Simulation summary

Task: estimate the r2SCAN+rVV10 result for Y2AuTe in Cmcm.
Answer: computed electronic band gap 0.0 eV

Q: What does HSE give for MoMgKCl6 in P-31c?
A: The computed electronic band gap is 3.8 eV.

Task: estimate the r2SCAN+U result for PuCm6O12 in R-3.
Answer: computed electronic band gap 0.0 eV

Task: estimate the r2SCAN+rVV10 result for K3ScS3 in C2/m.
Answer: computed electronic band gap 2.9 eV

Q: What does r²SCAN give for Co4HfB4 in P42/n?
A: The computed electronic band gap is 0.0 eV.

Task: estimate the HSE result for VGa2Br2Cl6 in P-3.
Answer: computed electronic band gap 4.1 eV

Q: What does r²SCAN give for Zn2CuMg3 in Cmcm?
A: The computed electronic band gap is 0.0 eV.

Q: What does r²SCAN give for GaAuBaGe2 in I-4m2?
A: The computed electronic band gap is 0.0 eV.

Task: estimate the HSE result for FrNaF2 in P4/nmm.
Answer: computed electronic band gap 6.9 eV

Q: What does r²SCAN give for HfP in R3m?
A: The computed electronic band gap is 0.0 eV.

Q: What does r²SCAN give for Ga8In3Ba3 in Immm?
A: The computed electronic band gap is 0.0 eV.

Q: What does r²SCAN give for Sn2V3Ti3 in R32?
A: The computed electronic band gap is 0.0 eV.

Q: What does HSE give for BiLaSe3 in Cmcm?
A: The computed electronic band gap is 1.3 eV.

Task: estimate the GW (G0W0 from r2SCAN) result for Ga7BN8 in Cm.
Answer: computed electronic band gap 3.7 eV

Task: estimate the HSE result for UNi2Rb2Te4 in P-1.
Answer: computed electronic band gap 1.3 eV

Q: What does r²SCAN give for Cu4Mg3P4 in Immm?
A: The computed electronic band gap is 0.0 eV.